Computed values

[HSE06+D3] C3H9ClSn (P21/m): shortest center-to-vertex distance in the H coordination polyhedron = 1.088 angstrom, d_max from H to its first coordination shell = 1.089 angstrom
[HSE06+D3] LiH3N3C3Se3Cl (R3m), at 4 GPa (remark: doubtful: two programs disagree under rev-vdW-DF2): shortest center-to-vertex distance in the H coordination polyhedron = 1.019 angstrom, d_max from H to its first coordination shell = 1.019 angstrom
[r2SCAN+D3(BJ)] C12H12O4 (C2/m, no. 12): shortest center-to-vertex distance in the H coordination polyhedron = 1.084 angstrom, d_max from H to its first coordination shell = 1.088 angstrom
[r2SCAN+D3(BJ)] C4H7BrINS2 (Cc, no. 9): shortest center-to-vertex distance in the H coordination polyhedron = 1.084 angstrom, d_max from H to its first coordination shell = 1.096 angstrom
[r2SCAN+D3(BJ)] C14H10N4S4 (C2/m, no. 12): shortest center-to-vertex distance in the H coordination polyhedron = 1.023 angstrom, d_max from H to its first coordination shell = 1.082 angstrom